Calculated properties

two-step thermal ALD of Cu on Cu(111), with a [CuI]3 dose followed by a Zn(C₂H₅)₂ dose, doses: 10 Pa for 2 s then 100 Pa for 10 s, with 5 s purges | a mean-field microkinetic model on optB88-vdW//rev-vdW-DF2 (worse than guessing on published processes) (remark: this model missed its lab check; growth may be false or begin too cold, as the functionals may put it too far downhill; self-limited growth; growth that counts as self-limited may still rise with the dose) | net growth per cycle of copper at a deposition temperature of 200 °C 8.6 atoms/nm² | net growth per cycle of copper at a deposition temperature of 300 °C 5.3 atoms/nm²